Simulation summary

[HSE06] free-standing single layer of 1T-HfS2 with one adsorbed platinum atom (remark: such sites, shapes and spins missed their lab check): Δz of Pt above the outermost atomic plane (q = -2) = 0.44 Å, net atomic charge of Pt from Bader analysis, charge state -2 = -0.36 e
[HSE06] Pt adatom on a freestanding 2H-MoTe2 monolayer (remark: the same atoms are lower as another defect; such sites, shapes and spins missed their lab check): Δz of Pt above the outermost atomic plane (q = -1) = 1.28 Å, net atomic charge of Pt from Bader analysis, charge state -1 = -0.57 e